Simulation summary

Formula  Space group  Theory  NaNbO₃–NaTaO₃ mixing energy (R3c endmembers as reference) [meV atom⁻¹]
Na₂NbO₆Ta  R3  GGA-PBEsol  2.146